r2SCAN+rVV10 predicts that a single B adatom on Cu(111) has a shortest adatom–Cu bond length at the saddle point of the hop with the lowest activation energy of 1.88 angstrom, a vertical distance above the clean surface's outermost atom at the saddle of the minimum-barrier hop of 1.11 angstrom, a q_Bader(TS), lowest-barrier hop of -0.05 e and a Hirshfeld spin moment (absolute value) of the diffusing adatom at the top of the lowest hopping barrier of 0.00 μB.